Simulation summary

## TaAl (space group R-3m), (10-10) facet, 4.2 Å thick layer
PET-OMat-S (machine-learned potential) results
surface energy: 1.8 J/m2

## LaHg2 (space group P6/mmm), (11-20) facet, 12.5 Å thick layer
revPBE results
remark: doubtful: it includes the strain energy of another functional's geometry
surface energy: 0.6 J/m2

## zinc-blende InP (space group F-43m), (110) surface, 12.5 Å film
revPBE results
remark: doubtful: it includes the strain energy of another functional's geometry
surface energy: 0.5 J/m2
expt.: surface energy = 0.86 J/m² (single crystal, (110) face, indentation bend fracture)

## tetragonal WSi2 (space group I4/mmm), (001) surface, 15.6 Å film
r2SCAN+SOC results
remark: doubtful: it includes the strain energy of another functional's geometry
surface energy: 2.7 J/m2

## NiCuAl2 (space group P4/mmm), (110) facet, 8.2 Å thick layer
PBE results
remark: doubtful: it includes the strain energy of another functional's geometry
surface energy: 1.2 J/m2

## Co4Pd3 (space group C2/m), (100) facet, 10.4 Å thick layer
PET-OMat-S (machine-learned potential) results
surface energy: 1.9 J/m2

## Sc2GaN3 (space group I4/mmm), (001) facet, 19.7 Å thick layer
MACE-MPA-0 (machine-learned potential) results
surface energy: 1.1 J/m2

## Th2Al (space group I4/mcm), (101) facet, 9.0 Å thick layer
r2SCAN results
surface energy: 1.3 J/m2

## Heusler ZrCo2Sn, (110) facet, 8.8 Å thick layer
PBEsol results
surface energy: 1.8 J/m2

## CaAl2Si2 (space group P-3m1), (11-20) facet, 6.2 Å thick layer
MACE-MPA-0 (machine-learned potential) results
surface energy: 0.9 J/m2

## IrInBi (space group F-43m), (110) facet, 11.4 Å thick layer
LDA results
surface energy: 1.0 J/m2

## B1 lead(II) selenide, (110) facet, 4.4 Å thick layer
PBEsol results
surface energy: 0.3 J/m2